DFT results

1. MnCo4 (space group I4/m, #87), (1 1 0) face, film 7.7 angstroms in thickness: hybrid DFT (HSE06) workfunction 4.35 eV
2. BaAuGe2 (space group Cmcm, #63), (1 0 0) face, film 11.8 angstroms in thickness: DFT (r2SCAN) surface energy σ 0.79 J/m^2
3. CsKIn2I4 (space group P2/m), neutral Cs vacancy, 32-atom cell: hybrid DFT (HSE06) mean radial displacement of the defect's first coordination shell (positive outward) -0.024 Å, maximum host-atom displacement Δr_max 0.376 Å
4. Ni8Al (space group I4/mmm), neutral Ni vacancy (next to 2 Al and 10 Ni), 27-atom cell: DFT (r2SCAN) N(E) within ~0.4 eV of E_F 1.026 states/eV per atom, spin polarisation of the electronic states near the Fermi level -62.19 %, total magnetic moment per cell 12.35 μB, maximum spin magnetic moment on a single atom 0.662 μB
5. La6CSb2, slab cut parallel to the (111) plane, ca. 12 Å thick, in the ordered crystal's own setting, outermost La sites occupied by Y: HSE12s N(E) within ~0.2 eV of E_F 0.810 states/eV per atom
6. Hf8C2N3 (space group C2/m): DFT (r2SCAN) length of lattice vector a 10.56 Å, unit cell dimension b 6.464 Å, c lattice constant 5.548 Å, mass density 13.10 g cm⁻³, average nearest-neighbor distance ⟨d_NN⟩ 2.232 Å, angle β between the conventional lattice vectors a and c 91.15 degrees
7. Ag2AlBSe4 (space group I-4, #82), (1 0 0) face, film 5.8 angstroms in thickness: HSE03 electron affinity 4.26 eV
8. NaHCl2 (space group Pnnm, #58): hybrid DFT (HSE06) length of lattice vector a 5.887 Å, unit cell dimension b 6.944 Å, c lattice constant 4.208 Å, mass density 1.832 g cm⁻³, average nearest-neighbor distance ⟨d_NN⟩ 1.872 Å, average Cl nearest-neighbor distance 1.549 Å
9. Y4Ir2Pd (space group R-3m, #166), (10-11) face, film 4.1 angstroms in thickness: optB88-vdW workfunction 2.60 eV
10. TiIr2 (space group Cmmm, #65), (1 0 0) face, film 7.7 angstroms in thickness: r2SCAN-L workfunction 4.68 eV
11. Sc2NiAg (space group P4/mmm, #123), neutral V_{Sc}, 32-site supercell: DFT (r2SCAN) mean radial displacement of the defect's first coordination shell (positive outward) -0.061 Å, maximum host-atom displacement Δr_max 1.213 Å
12. ordered Hg0.2Zn0.8Te (space group I-4m2, #119), (1 0 0) face, film 6.5 angstroms in thickness: PET-MAD-S 1.6+D3(BJ) (machine-learned potential) surface energy σ 0.46 J/m^2
13. Sc2MnRh3 (space group P-3m1, #164): hybrid DFT (HSE06) (remark: doubtful: it includes the strain energy of another functional's geometry) formation energy per atom -1.09 eV/atom
14. SrCuNiP2 (space group I-4m2): DFT (r2SCAN) volume per atom 15.8 Å^3/atom
15. magnesium oxide (MgO), Se_{Mg}, 1 in every 27 substituted: DFT (r2SCAN) total magnetic moment per cell 2 μB, maximum spin magnetic moment on a single atom 0.690 μB
16. Hf2ZrSnS8 (space group Pm), sheet, 1 layer: r2SCAN+D3(BJ) cleavage energy 0.31 J/m^2